Ca3S2Se (P-3m1); PET-OMat-S (machine-learned potential); softest optical mode frequency at q = 0 (negative if unstable) 104.7 cm⁻¹
CH4 (methane) (C2/c), under 8 GPa; HSE06+D3 (remark: without LO-TO splitting); highest-frequency Γ mode without LO–TO splitting 3268 cm⁻¹
MgZn3S2Se2 (R3m); AM05+U; calculated E_gap 1.76 eV
Zn4Cd3S7 (R3m); PET-OMat-S (machine-learned potential) (remark: without LO-TO splitting); highest-frequency Γ mode without LO–TO splitting 322 cm⁻¹
BeCd3S4 (I-42m); r2SCAN meta-GGA; unit cell dimension a 5.633 angstrom; cell length c 11.12 angstrom; mass per unit volume 4.467 g cm⁻³; average nearest-neighbor distance 2.288 angstrom
α-ThSi2-type lanthanum disilicide; rev-vdW-DF2; DOS near EF (about ±0.2 eV) 0.450 states/eV per atom
zinc silicate phase II; HSE06 hybrid DFT; calculated minimum direct energy gap 4.787 eV; vs lab value: Zn2SiO4 (willemite, R-3): band gap = 5.4 eV
Al3GaP3Sb (Pmm2); WC; atomic volume 22.4 Å³ per atom